PBEsol predicts that tetragonal FeWTa$_2$ (P4/mmm) (antiferromagnetic order between adjacent (001) planes) has a lattice constant a of 3.142 Å, a c of 6.196 Å, a mass density of 16.34 g cm⁻³ and an average nearest-neighbour interatomic distance of 2.693 Å.

PBEsol predicts that tetragonal CuIrTi$_2$Hf$_2$ (P4/mmm) has a mean atomic volume of 16.6 A^3/atom.